Simulation summary

[HSE06 ΔSCF on r2SCAN+rVV10 geometries] hydroxylated anatase TiO2(001) surface (4.7 terminal OH/nm²), C atom (in C6H16N2Ti; bonded to 3 H and N; 2.2 Å above the adsorbate-free surface's top heavy atom) of the adsorbed product of the step O-H* + O-Ti(NEtMe)3* → (O)2Ti(NEtMe)2* + HNEtMe (earlier: Ti(NEtMe)4 binds at O-H and loses NEtMe as HNEtMe), surface concentration Γ = 0.78 nm⁻² (remark: not checked against measurements; the real surface's full reconstruction is left out; the product may have lower forms): core-level C 1s binding-energy shift (relative to C bonded to 3 H and N in gaseous Ti(NEtMe)4, a mean over 4 such atoms) = -0.18 eV
[r2SCAN meta-GGA] GaP [F-43m], Mg on Ga's site at the Ga core of the Lomer edge dislocation, Burgers vector 1/2⟨110⟩, line along ⟨110⟩, glide plane (001), core structure: 5/7 ring, one defect per 15.4 Å of line (remark: the crystal between the cell's cores is strongly sheared): distance between magnesium and its closest atom in the bulk, charge -1 = 2.46 Å, Löwdin partial charge of Mg in the bulk for the -1 charge state = 1.44 e
[GGA-PBEsol] (101) surface of α-cristobalite SiO2 with 4.9 Q³ silanols/nm², band of the skeletal bend at N bonded to two C and Si (mixed with the rock of CH3 bonded to C; one mode per cell) at the reacting site after the step O-SiMe3* + SiH2(NEt2)2 → O-SiH2(NEt2)* + SiMe3(NEt2) (earlier: SiMe3(NMe2) binds at O-H and loses NMe2 as HNMe2), cell covering 1.6 square nanometres (remark: not checked against measurements; the product may have lower forms; less sure, as it couples to atoms that were held): infrared intensity I_⊥ (per cell, field perpendicular to the surface plane) = 19 km/mol
[BEEF-vdW on rescaled rev-vdW-DF2 geometries] fluorine ingress at the Al/Co-terminated (110) face of CoAl, adsorbed fluorine at 4.4 atoms per nm² (3 per cell), only the most loosely bound atom leaving the adlayer, from its most favorable surface site to its most favorable site at most 2.15 Å below the surface (remark: not checked against measurements): overall activation energy (no ZPE) = 4.52 eV
[HSE06 (relaxed in HSE06)] an interstitial N2 molecule in amorphous In-Zn oxide (In:Zn = 1:5) (remark: a learned potential made the glass; not checked against measurements; a lower hop is often missed; one hop doesn't show how mobile it is): std. dev. among sites neighboring voids of the lowest single-hop E_a for N2 migration (charge 0) = 0.49 eV
[HSE06 ΔSCF on r2SCAN+rVV10 geometries] bare diamond(100), with symmetric dimers (2×1), O atom (in CH3O; bonded to C, and to C of the surface) of reacted MeOH (split into CH3O (on C) and H (on C)), coverage 0.99 per nm² (remark: not checked against measurements; other products may be lower): O 1s CLS (ref. O bonded to H and C in MeOH gas) = -1.03 eV
[HSE06 on r2SCAN geometries] non-crystalline Ga-Zn oxide of metal composition Ga:Zn = 2:1, Ga atom (bonded to 4 O; 3.05 Å from the defect) at an O vacancy (charge +2; the missing O was bonded to 2 Ga and 1 Zn; nearest metals Ga at 2.0 Å, Ga at 2.4 Å, Zn at 2.9 Å, Ga at 3.0 Å and Zn at 3.7 Å) (remark: such values missed their lab check; a learned potential made the glass; includes a lasting rearrangement of the glass): ⁷¹Ga C_Q = -15.1 MHz
[HSE06+D3(BJ)] W_Hf defect near the amorphous HfO2/1L WSe2 interface, 1.8 Å from interface 1 in a-HfO2, coordinated by 5 O (remark: one site in one model): net magnetic moment (spin only) in charge state +2 = 0.00 Bohr magnetons, minimum bond length at the W atom (W–O bond), charge state +2 = 1.821 Å, IAO charge of the W atom, charge state +2 = 1.99 e
[LAK on r2SCAN geometries] In-Ga-Zn oxide (amorphous, 4:1:1 metal atomic ratio), O atom (bonded to 2 In and 1 Ga; 2.82 Å from the defect) at interstitial H (charge -1; as a hydroxyl; nearest metals Ga at 2.4 Å, In at 2.7 Å, In at 2.7 Å, In at 2.9 Å and In at 3.1 Å) (remark: such values missed their lab check; a learned potential made the glass; metals trap two of the electrons, and in HSE06 such forms are almost never as stable as charge +1; includes a lasting rearrangement of the glass): ¹⁷O quadrupole coupling constant (C_Q) = 4.76 MHz
[DD-PBE0 on HSE06 geometries] diamond cubic Si [Fd-3m], Au on Si's site next to interstitial Cr, charge 0, spin 3/2, about C3v symmetry, nucleus: Si with 4 Si at 2.32 to 2.36 Å, 6.0 Å from the atom with the most spin, mean of 3 alike (remark: may be spin-contaminated; sensitive to the k-mesh): Voronoi spin population of the atom = -0.014 electrons
[r2SCAN ΔSCF on r2SCAN+rVV10 geometries] clean Ta(110), C atom (in C8H13Pt; bonded to 3 C) of reacted Pt(MeCp)Me3 (split into C8H13Pt (on Ta) and CH3 (on Ta)), surface concentration Γ = 0.81 nm⁻² (remark: its lab check passed, but had no case like this; other products may be lower): C 1s core-level binding energy (CLBE, Fermi-level reference, aligned to one measured peak) = 284.15 eV
[r2SCAN-D4/SMD//B3LYP-D4] wet-etch step in which H3PO4 in water breaks the Mo-O bond of the MoO3 cluster model MoO2(OH)-OMoO2OH, 1 more explicit water molecule(s), etchant 1 M, mechanism in which the metal first takes up the new group (remark: this method missed its lab check; the metal has fewer neighbors than in many solids, so may react far more easily than its film; the metal may hold too few waters; ωB97M-V's barriers on metals are below measured ones; forms with a further bridge, which can be much lower, were left out): Gibbs free energy of activation ΔG‡ at 25 °C for the greatest climb from the reactants or any previously reached minimum = 28.5 kJ mol⁻¹, log10 k (Eyring, per bond, k in s⁻¹, 25 °C, 1 M etchant) = 7.8
[HSE06 hybrid DFT] Cl-decorated V_O near the interface between amorphous SiO2 and the (-201) face of β-Ga2O3, at a depth of 1.0 Å inside the β-Ga2O3, measured from interface 1 (remark: one site in one model; not checked against measurements): binding energy of Cl relative to a free Cl atom (positive if bound), charge state +1 before and after binding = 4.10 eV, binding energy of Cl relative to a free Cl atom (positive if bound), charge state 0 before and after binding = 2.23 eV, binding energy (positive if bound) relative to a free Cl atom (Fermi level at the VBM of β-Ga2O3) = 1.46 eV, binding energy (positive if bound) relative to a free Cl atom (Fermi level at mid-gap of β-Ga2O3) = 3.56 eV, binding energy (positive if bound) relative to a free Cl atom (Fermi level at the CBM of β-Ga2O3) = 2.23 eV
[optB86b-vdW on r2SCAN geometries] titanium carbide [Fm-3m], scandium impurity atoms dissolved, Δμ_i ≤ 0 and vacancy E_f ≥ 0 as the only bounds on the rich limits, no limits from other compounds (remark: the same calculation in r2SCAN missed its lab check; this route is in doubt): Ti-rich equilibrium activation enthalpy of diffusion via V_Ti, with its most stable site as the zero of energy = 10.80 eV, C-rich equilibrium activation enthalpy of diffusion via V_Ti, with its most stable site as the zero of energy = 9.94 eV
[PBE0-D3(BJ)//ωB97X-D3(BJ)] gas-phase reaction of Mo(C6H6)(CO)2 with SiH2Cl2 giving the oxidative-addition product MoH(SiHCl2)(C6H6)(CO)2 (remark: the same calculation in ωB97M-V missed its lab check on transition metals' reaction enthalpies; the bond is only partly broken in the product): ΔH of reaction at 298 K = -173.5 kJ mol⁻¹
[r2SCAN meta-GGA] In-Ga-Zn oxide (amorphous, 3:1:1 metal atomic ratio), In atom (bonded to 6 O; 3.73 Å from the defect) at an O vacancy holding one H (charge +1; as H on metal; the missing O was bonded to 4 In; nearest metals In at 2.1 Å, In at 2.2 Å, In at 2.6 Å, In at 2.6 Å and In at 3.7 Å) (remark: such values missed their lab check, which had only other elements; a learned potential made the glass): ¹¹⁵In quadrupolar coupling constant C_Q = 160 MHz, η_Q = 0.87
[HSE06 ΔSCF on r2SCAN geometries] non-crystalline In-Zn oxide of metal composition In:Zn = 1:3, O atom (neighbours Zn at 1.95 Å (which has 4 O), In at 2.06 Å (5 O), In at 2.11 Å (6 O), Zn at 2.25 Å (4 O); 2.61 Å from the defect) at an O vacancy with one H 2.1 Å away (charge -1; as H on metal; the missing O was bonded to 2 In and 2 Zn; the metals nearest to the vacant site are Zn at 1.7 Å, In at 2.0 Å, Zn at 2.3 Å, In at 2.6 Å and Zn at 2.6 Å) (remark: not checked against measurements; a learned potential made the glass; it may ionize in a larger cell; metals trap two of the electrons, and in HSE06 such forms are almost never as stable as charge +1; without the cell's charged background, about 0.2 eV higher per unit of positive charge): O 1s BE shift vs. mean O BE of the defect-free film = -0.03 eV
[HSE06 on r2SCAN geometries] additional gallium atom in the amorphous HfO2 matrix, charge state q = +3, arithmetic mean over cells (remark: not checked against measurements; a learned potential made the glass; may be too low, as a lower state was found; a lower path may be missing; a saddle is unconfirmed): ΔE‡ for 10 Å migration from the lowest-energy site = 3.72 eV
[harmonic transition-state theory on rev-vdW-DF2] RhCl(CO)2* → RhCl(CO)* + CO* on Rh(211) precovered with 7.5 O atoms/nm², 1.07 nm² of surface per periodic cell (remark: this method missed its lab check on clean surfaces' barriers; the barrier may be too high, as the path starts above the reactants' lowest state; the layer rearranges into a higher form than its reference, and a lower one may exist; may be too fast, as any rise to the separated fragments isn't counted): log10 γ (reaction probability per gas-phase collision with the surface, no blocking by the layer, 300 °C) = 0.0
[TASK] defect complex of N_O and F near the interface of amorphous Al2O3 on amorphous InGaZnO4, 0.2 Å deep in a-InGaZnO4, measured from interface 1 (remark: one site in one model; one charge is only metastable; the glass itself may hold the carrier; includes a wider rearrangement of the stack; an unsure charge correction; its depth differs with its charge; the same calculation in HSE06 missed its lab check): E(+6/+4) − E_V, with E_V of amorphous InGaZnO4 = -0.24 eV
[r2SCAN + transition-state theory] H_i in low-density a-InGaZnO4 (ρ = 4.75 g/cm³), number of atoms: 168, sample index: 2 (remark: a learned potential made the glass; the activation energy is too high, to judge by measurements): common logarithm of the pre-exponential diffusion constant D₀ in cm² s⁻¹, charge state +1, 100 to 400 °C = -1.7
[RPBE//rev-vdW-DF2] loss of adsorbed cyclo[CH2CHCHCHCHCH] from adsorbed Ir(cyclo[CH2CHCHCHCHCH])(EtCp), leaving adsorbed Ir(EtCp), on Ir(100) (remark: an adsorbate's ring lies on the surface, and has nearly left its metal): E_TS − E_IS, with the adsorbed reactant as initial state = 0.98 eV
[r2SCAN meta-GGA] F-doped In2O3 (Ia-3, 4.8×10²⁰ cm⁻³, 1.04% of O sites substituted), periodic array of neutral dopants, at the undoped r2SCAN lattice, site symmetry 1 (remark: not checked against measurements): ⟨d_NN⟩ around F = 2.325 Å, length of the shortest bond to fluorine = 2.224 Å, d_max(F–NN) = 2.428 Å, F off-center displacement = 0.11 Å, mean nearest-neighbour distance at the substitution site in the pristine host = 2.188 Å
[RPBE on r2SCAN geometries] ordered In0.5Ga0.5As, recoil event initiated on the gallium sublattice, ZB with CuAu ordering, 4 As nearest neighbours, 144-atom cell, 0 K, PKA direction [0.33 -1 -0.5], 25° off the nearest-neighbour bond, straight-line miss distance 1.0 Å at the As atom 2.3 Å ahead, single run at 11.9 eV (remark: not checked against measurements): maximum potential energy along the trajectory relative to the perfect crystal = 8.66 eV
[optB86b-vdW on r2SCAN geometries] vanadium aluminum carbide [P6_3/mmc], Cr-on-vanadium substitution: local magnetic moment on Cr = 0 Bohr magnetons
[PBEsol on r2SCAN geometries] additional magnesium atom in the amorphous Ta3N5 matrix, charge state q = +2, arithmetic mean over cells (remark: not checked against measurements; a learned potential made the glass): ΔE‡ for 10 Å migration from the lowest-energy site = 2.92 eV
[rev-vdW-DF2] CH3CH(CH2)CH3 ligand loss, Al(CH3CH(CH2)CH3)3* → Al(CH3CH(CH2)CH3)2* + CH3CH(CH2)CH3*, on the Al/Ni-terminated NiAl(110) surface carrying 6.1 preadsorbed Cl atoms per nm², 1.64 nm² of surface per periodic cell (remark: this method missed its lab check on clean surfaces' barriers; the layer rearranges into a higher form than its reference, and a lower one may exist; an adsorbed state may be short-lived; it may split as it lands; the saddle has no imaginary mode on a rigid slab; the search may have missed a lower arrangement of the layer; the saddle is mainly another motion than the bond's breaking): E_TS − E_IS, with the adsorbed reactant as initial state = 0.31 eV
[r2SCAN ΔSCF on r2SCAN+rVV10 geometries] hydroxylated α-Al2O3(0001) termination with 15.3 μ-OH/nm², In atom (bonded to 3 N, and to O of the surface) of intact adsorbed In(NMe2)3, surface concentration Γ = 0.73 nm⁻² (remark: not checked against measurements): core-level In 3d5/2 binding-energy shift (relative to In bonded to 3 N in gaseous In(NMe2)3) = -1.00 eV, initial-state part of the In 3d5/2 shift (relative to In bonded to 3 N in gaseous In(NMe2)3) = -0.28 eV, final-state (screening) part of the In 3d5/2 shift (relative to In bonded to 3 N in gaseous In(NMe2)3) = -0.72 eV
[r2SCAN+rVV10] wurtzite Al0.75Sc0.25N doped with Si (6.25% of cation sites), charge-compensated by cation vacancies (2.08% of cation sites), (0001) film, in-plane biaxial strain +1%, a single quasi-random Al32Sc12Si3N48 configuration, best (lowest) unconstrained path found for reversing P in 48 f.u.: V/N_cation at the transition state = 22.54 Å³, saddle-point c/a ratio = 1.524, calculated bandgap energy (at the transition state) = 3.19 eV
[RPBE on r2SCAN geometries] Ti2N [P42/mnm], Y on Ti's site, rich limits set by the pure elements or spontaneous vacancies, ignoring other compounds (remark: not checked against measurements): Y impurity formation energy in the Ti-rich limit, referenced to bulk Y = 1.86 eV, Y impurity formation energy in the N-rich limit, referenced to bulk Y = 0.08 eV
[r2SCAN meta-GGA] w-aluminum nitride, Sc–O complex (Sc_Al–O_N), lowest-energy configuration for each charge state (remark: not checked against measurements): relaxation volume in charge state -1 with the Fermi level at the valence band maximum = 12.4 Å³, relaxation volume (charge state -1, electron reservoir at the CBM) = 5.6 Å³, dE_f/dε_∥ ((001) biaxial strain, tension positive, charge state -1, E_F = E_VBM) = -302 meV/%, minimum ∂E_form/∂ε over orientations, uniaxial tension along [100] with lateral relaxation, charge state -1, Fermi level at E_v = -116 meV/%, formation energy change per unit tensile strain under [100] uniaxial stress, highest value over orientations, q = -1, E_F at the valence band maximum = -104 meV/%
[r2SCAN-D4/SMD//B3LYP-D4] aqueous etch step in which HF breaks the Si-O bond of the Sn-silicate cluster Si(OH)3-OSn(OH)3, explicit solvation by 3 further H2O, 1 mol dm⁻³ etchant, by an associative mechanism (remark: this method missed its lab check; the metal has fewer neighbors than in many solids, so may react far more easily than its film; the metal may hold too few waters; forms with a further bridge, which can be much lower, were left out): Gibbs free energy of activation ΔG‡ at 25 °C for the greatest climb from the reactants or any previously reached minimum = 39.6 kJ mol⁻¹, log10 k (Eyring, per bond, k in s⁻¹, 25 °C, 1 M etchant) = 5.8